DFT results

We ran PBE0@PBE on In2GaAlO6 in R3, rhombohedral (biaxially strained by -0.8% in the (0001) plane) and found that its computed energy gap is 4.21 eV.

When KHF2 in I4/mcm (+2.4% biaxial strain in the (110) plane) is calculated with SCAN, the computed energy gap is 8.06 eV.